DFT results

Task: estimate the optB86b-vdW result for YThSe<sub>4</sub> [No. 99].
Answer: total magnetic moment per atom 0.00 μB/atom

Task: estimate the GGA-PBEsol result for ThTe [No. 221].
Answer: total magnetic moment per atom 0.00 μB/atom

Q: What does GGA-PBEsol give for MoTc2Si2 [I4mm]?
A: The total magnetic moment per atom is 0.00 μB/atom.

Task: estimate the r²SCAN result for Cs<sub>2</sub>SO<sub>4</sub> [No. 70].
Answer: total magnetic moment per atom 0.00 μB/atom

Task: estimate the r²SCAN result for Co<sub>2</sub>NiBe<sub>2</sub>B [No. 63].
Answer: total magnetic moment per atom 0.00 μB/atom

Q: What does r2SCAN+rVV10 give for Cs<sub>3</sub>Mn<sub>2</sub>GeCl<sub>9</sub> [No. 160]?
A: The total magnetic moment per atom is 0.00 μB/atom.

Task: estimate the r2SCAN+rVV10 result for ReAsSe [No. 31].
Answer: total magnetic moment per atom 0.00 μB/atom

Task: estimate the r²SCAN result for Ca2Pd2Cu [Immm].
Answer: total magnetic moment per atom 0.00 μB/atom